Calculated properties

Task: estimate the r2SCAN result for magnesium incorporated on the gallium sublattice next to iron incorporated on the gallium sublattice in alpha-GaN (charge 0, Cs symmetry, local vibrational mode: the 2nd highest of 3, in a phonon gap) (remark: its lab check passed, but had no case like this).
Answer: isotope shift of the harmonic wavenumber (²⁶Mg in place of ²⁴Mg at the defect's Mg) -6.0 cm-1

Q: What does HSE06+rVV10 on r²SCAN+rVV10 geometries give for Y adatom on freestanding 1H-MoS2 (monolayer) with one Mo atom substituted by Re (remark: the same calculation in r2SCAN+rVV10 missed its lab check; a lower state that displaces an atom of the sheet isn't counted)?
A: The binding energy (at its deepest site, against the free atom, positive if bound) is 3.39 eV and the energy relative to an adatom on the pristine sheet (at its deepest site) is -0.80 eV.

Q: What does RPBE//r²SCAN+rVV10 give for the reaction O-H* + O-HfCl3* → (O)2HfCl2* + HCl (later ligand exchange; following O-H* + HfCl4 → O-HfCl3* + HCl; the grafted Hf is bonded to one O and two OH of the surface) on hydroxylated alpha-Al2O3 (0001) surface with 15.3 bridging OH groups per square nanometre (1.37 nm² surface cell) (remark: not checked against measurements)?
A: The reaction energy (to the separated products, at the best site found) is 1.01 eV.

Q: What does r²SCAN molecular dynamics give for one impact of a neutral 35 eV Ar atom on bare Si0.5Ge0.5(100), with buckled dimers (p(2×2)) (incident along the normal, on a line that passes 0.80 Å from Ge at the top and 1.81 Å from Ge 1.5 Å below the top, slab at 0 K, depths below the host's highest atom, negative above it) (remark: one trajectory, not a mean)?
A: The depth of the projectile (at 29.5 fs) is -0.72 Å, the depth of the projectile (at 37.5 fs) is -0.47 Å, the depth of the projectile (at 60.6 fs) is 0.12 Å, the depth of the projectile (at 102.7 fs) is -0.67 Å, the depth of the projectile (at 135.7 fs) is -1.92 Å and the depth of the projectile (at 182.9 fs) is -3.78 Å.

Q: What does r2SCAN give for polar orthorhombic (Pca21) HfO2 with Gd on 6.25% of the cation sites and compensating vacancies on 1.56% of the O sites ((111) epitaxial film, biaxial strain of -1%, alloy modelled by one Hf30Gd2O63 SQS, spatially uniform switching where the spacer layers turn polar and the polar layers turn into spacers) (remark: not checked against measurements)?
A: The switching barrier is 66.6 meV per formula unit, the energy of the reversed state relative to the start, with the dopants left in place is 18.9 meV per formula unit and the spontaneous polarization (half the charge switched along c) is 49.6 μC/cm².

Task: estimate the transition-state theory with Eckart tunneling on ωB97M-V//ωB97X-D3(BJ) result for the gas-phase protolysis TaH3Cp2 + N2H4 → TaH2(NH2NH)Cp2 + H2 (remark: this method missed its lab check on rates; part of the path wasn't followed, so the barrier may be higher).
Answer: log10 of the rate constant in cm³ molecule⁻¹ s⁻¹ (100 °C, high-pressure limit) -41.8, log10 of the rate constant in cm³ molecule⁻¹ s⁻¹ (200 °C, high-pressure limit) -36.0, log10 of the rate constant in cm³ molecule⁻¹ s⁻¹ (300 °C, high-pressure limit) -32.2 and log10 of the rate constant in cm³ molecule⁻¹ s⁻¹ (400 °C, high-pressure limit) -29.4

Q: What does r²SCAN+rVV10 give for the reaction Si-CH3 + H2S → Si-SH + CH4 of one molecule with one Si-CH3 bond in porous organosilicate glass (SiCOH) with two methyl groups to three Si (modelled as Si27C18O45H54) (at one 1.84 Å bond picked as typical, with the attacked Si bonded to 3 O and 1 C, and the leaving C to 3 H and 1 Si at angles of 110°, 111° and 111° to the bond, at the transition state) (remark: the glass is a bond-switching model)?
A: The Bader charge of the attacked Si is 3.14 e, the Bader charge of the leaving C is -0.59 e, the Bader charge of the molecule's S is -0.50 e and the Bader charge of the transferred H is 0.14 e.

Q: What does r²SCAN with half a core hole give for an O atom (neighbours Ga at 1.87 Å (which has 5 O), In at 1.99 Å (5 O), In at 2.17 Å (6 O); 2.56 Å from the defect) at an O vacancy (charge +2; the missing O was bonded to 2 In and 2 Ga; nearest metals In at 2.2 Å, Ga at 2.3 Å, Ga at 2.4 Å, In at 2.7 Å and Ga at 3.3 Å) in glassy InGaZnO4 (broadened by 1 eV, energy scale aligned to the experimental peak of ZnO) (remark: not checked against measurements; a learned potential made the glass)?
A: The peak cross-section of the O K-edge absorption (1st of 4 peaks) is 0.61 Mb, the peak cross-section of the O K-edge absorption (2nd of 4 peaks) is 0.65 Mb, the peak cross-section of the O K-edge absorption (3rd of 4 peaks) is 1.13 Mb and the peak cross-section of the O K-edge absorption (4th of 4 peaks) is 0.90 Mb.

Task: estimate the PBEsol result for the band of the Mo-O stretch of O bonded to Mo (one mode per cell) at the reacting site before the step O-MoF5* + H2O → O-MoF4(OH)* + HF (earlier: MoF6 binds at O-H and loses F as HF) on hydroxylated (-111) face of monoclinic-phase HfO2 with singly coordinated OH at 2.3 nm⁻² and bridging OH at 2.3 nm⁻² (cell area 1.3 nm²) (remark: other bonds also changed, which the equation doesn't show).
Answer: mean length of the stretching bonds 1.669 Å

Task: estimate the ωB97X-D3(BJ) result for the gas-phase protonolysis TS for BBr3 + CH3C(O)OH → BBr2OC(CH3)(O) + HBr (along the singlet reaction coordinate).
Answer: B-Br distance (breaking bond) 2.54 Å, B-Br Mayer bond order (breaking bond) 0.43, H-O distance (breaking bond) 1.43 Å, H-O Mayer bond order (breaking bond) 0.23, B-O distance (forming bond) 1.41 Å and B-O Mayer bond order (forming bond) 1.17

Q: What does r2SCAN give for an O atom (bonded to 3 In and 1 Zn; 3.22 Å from the defect) at an O vacancy (charge +2; the missing O was bonded to 2 In, 1 Ga and 1 Zn; nearest metals Ga at 1.6 Å, Zn at 1.9 Å, In at 2.5 Å, In at 2.7 Å and In at 3.3 Å) in a-InGaZnO (In:Ga:Zn = 2:1:2) (remark: not checked against measurements; a learned potential made the glass; includes a lasting rearrangement of the glass; without the cell's charged background, about 0.2 eV higher per unit of positive charge; with the core hole its sign may differ)?
A: The initial-state O 1s binding-energy shift (relative to its element's mean in the defect-free film) is 0.65 eV and the initial-state O 1s binding-energy shift (relative to the same atom without the defect) is 0.18 eV.

Q: What does r²SCAN ΔSCF on r²SCAN+rVV10 geometries give for a surface Si atom (bonded to 4 Ni and Si, and to N of the adsorbate; level with the adsorbate-free surface's top heavy atom; one of 3 alike) beside intact adsorbed W(NtBu)2(NMe2)2 on bare NiSi(010), in the setting Pnma, whose b is the shortest axis (coverage 0.44 per nm²) (remark: its lab check passed, but had no case like this; the thin slab distorts; the surface is metastable, as it has a lower form; partly dissociated, with a bond stretched by over 18%)?
A: The core-level Si 2p3/2 binding energy (from the Fermi level, calibrated to one measured line) is 99.67 eV, the core-level Si 2p3/2 binding-energy shift (relative to the substrate's own line) is 0.10 eV, the initial-state part of the Si 2p3/2 shift (relative to the substrate's own line) is -0.02 eV and the final-state (screening) part of the Si 2p3/2 shift (relative to the substrate's own line) is 0.12 eV.